{"compound": "O vacancy with one H inside, in amorphous GaZnO (cation ratio Ga:Zn = 1:5)", "system": "site-averaged, Fermi level at the conduction band minimum (n-type limit), ½O₂ and ½H₂ references", "method": "HISS", "remark": "a learned potential made the glass; not checked against measurements; some of its traps are shallow in r2SCAN, and may ionise in a larger cell", "defect formation energy, q = -1 [eV]": 4.40}
{"compound": "OH adsorbed on hydroxylated rutile SnO2(110), with 4.7 terminal OH and 4.7 bridging OH per nm²", "system": "non-dissociative adsorption, θ = 0.78 nm⁻²", "method": "ωB97M-V//r²SCAN+rVV10", "remark": "not checked against measurements; depends on the slab's thickness; at best metastable, as a reacted form is lower in r2SCAN+rVV10", "ΔE_ads (negative means binding) [eV]": -0.23}
{"compound": "amorphous Si₃N₄ film surface with NH₂ and NH site densities of 4.3 and 4.3 nm⁻², respectively", "system": "reaction EtOH → OEt* + H* (by O-H scission, opening one of the surface's Si-N bonds; EtOH = ethanol), 1.16 nm² slab cell, gas phase at 10 Pa", "method": "transition-state theory on HSE06-D3(BJ)//r²SCAN+rVV10", "remark": "r2SCAN+rVV10 missed its lab check on sticking probabilities; its edge-sharing tetrahedra may be unusually reactive; one patch of a glass that a learned potential made; the product can fall back, so it assumes a further step that takes 1 s; the slab has a lower form", "log10 of the site-normalised net rate (s⁻¹) at 150 °C, parallel reactions not considered": -6.8, "log10 of the site-normalised net rate (s⁻¹) at 250 °C, parallel reactions not considered": -5.6, "log10 of the site-normalised net rate (s⁻¹) at 350 °C, parallel reactions not considered": -5.9, "log10 of the site-normalised net rate (s⁻¹) at 450 °C, parallel reactions not considered": -6.8}
{"compound": "beta-Ga2O3", "space_group": "C2/m", "system": "Mg on Ga's site, octahedral Ga site, charge -1", "method": "DFT-PBEsol", "minimum magnesium–oxygen separation r_min [angstrom]": 2.00, "Mg–O stretching force constant for the nearest O atom [eV/Å²]": 4.6, "Mg–O distance (2nd to 3rd nearest O atoms) [angstrom]": 2.03, "bond-stretching force constant between magnesium and each of its 2nd to 3rd closest oxygen atoms [eV/Å²]": 3.9, "Mg–O distance (4th nearest O atom) [angstrom]": 2.08, "Mg–O stretching force constant for the 4th nearest O atom [eV/Å²]": 2.5}
{"compound": "quartz (silica)", "space_group": "P3₂21", "system": "arsenic–boron defect pair (As_Si–B_Si), charge +1, spin 1/2, about C1 symmetry, nucleus: Si with 4 O at 1.60 to 1.65 Å, 3.32 Å from the atom with the most spin", "method": "PBEsol on HSE06 geometries", "remark": "HSE06, which gave the structure, may spread the hole too far", "Voronoi spin population of the atom [electrons]": 0.000}
{"compound": "pristine am-InGaZnO₄ surface", "system": "C atom (in C9H17N2Zr; bonded to 3 H and N; one of 4 alike) of reacted ZrCp(NMe2)3 (split into C9H17N2Zr (on O and Zn) and C2H6N (on Ga)), adsorbate coverage of 0.86 per nm²", "method": "r²SCAN ΔSCF on r²SCAN+rVV10 geometries", "remark": "its lab check passed, but had no case like this; one small patch, and a learned potential made the glass; other products may be lower", "C 1s XPS binding energy referred to the vacuum level of the surface before adsorption and calibrated to a single measured peak [eV]": 291.61}
{"compound": "amorphous In-Ga-Zn oxide (In:Ga:Zn = 1:2:1)", "system": "In atom (bonded to 6 O; 3.98 Å from the defect) at an O vacancy (charge +2; the missing O was bonded to 2 In and 1 Ga; nearest metals Ga at 2.0 Å, In at 2.0 Å, In at 2.9 Å, In at 3.4 Å and Ga at 3.5 Å)", "method": "DFT-r2SCAN", "remark": "such values missed their lab check, which had only other elements; a learned potential made the glass; includes a lasting rearrangement of the glass", "quadrupole coupling constant C_Q of ¹¹⁵In [MHz]": -175, "η (EFG)": 0.81}
{"compound": "germanium (space group Fd-3m) with a substitutional tin concentration of 1.4×10²¹ atoms/cm³ (3.12 at.%)", "system": "periodically repeated neutral dopants, lattice constants fixed at the undoped r2SCAN values, no SOC, L-point conduction band edge", "method": "HSE06 on r²SCAN geometries", "remark": "not checked against measurements", "ΔEV on doping (host-core aligned) [eV]": 0.037, "valence-band-edge spectral weight after doping [%]": 98, "VBM weight on Sn [%]": 4.5, "conduction-band shift ΔEc relative to the undoped crystal, aligned at the host cores [eV]": 0.038, "spectral weight retained by the conduction band edge [%]": 97, "CBM weight on Sn [%]": 2.4}
{"compound": "Cl-atom loss on electron ionization of gaseous CoClBr (products: CoBr⁺ + Cl + 2 e⁻)", "method": "CCSD(T)//ωB97X-D3(BJ)", "remark": "not checked against measurements", "0 K thermochemical threshold energy [eV]": 12.81}
{"compound": "bond scission of adsorbed COOH that gives CO₂* and H* on tungsten (110)", "method": "harmonic transition-state theory on optB88-vdW//rev-vdW-DF2", "remark": "the same calculation in rev-vdW-DF2 missed its lab check on barriers", "log10 of the rate constant of the forward reaction in s⁻¹ at 200 °C": 6.5, "log10 of the rate constant of the forward reaction in s⁻¹ at 300 °C": 7.5, "log10 of the rate constant of the forward reaction in s⁻¹ at 400 °C": 8.3, "common logarithm of the rate constant of the back reaction in s⁻¹ per site, at 300 °C and unit coverages": -0.4}
{"compound": "bare m-HfO₂(1̄11) surface", "system": "surface Hf atom (bonded to 6 O, and to N of the adsorbate; 1.3 Å below the adsorbate-free surface's top heavy atom) beside intact adsorbed pyridine, adsorbate coverage of 0.76 per nm²", "method": "r²SCAN ΔSCF on r²SCAN+rVV10 geometries", "remark": "its lab check passed, but had no case like this; less sure for a transition metal in a compound", "EB(Hf 4f7/2) − EB(substrate Hf 4f7/2) [eV]": 0.03, "initial-state term of ΔEB(Hf 4f7/2) relative to the substrate line [eV]": -0.01, "final-state contribution to the Hf 4f7/2 core-level shift relative to the substrate peak [eV]": 0.04}
{"compound": "XeF₂ on an initially clean TiO₂(101) surface, anatase polymorph", "system": "non-dissociative adsorption, θ = 0.86 nm⁻²", "method": "ωB97M-V//r²SCAN+rVV10", "remark": "not checked against measurements; at best metastable, as a reacted form is lower in r2SCAN+rVV10", "ΔE_ads (negative means binding) [eV]": -0.90}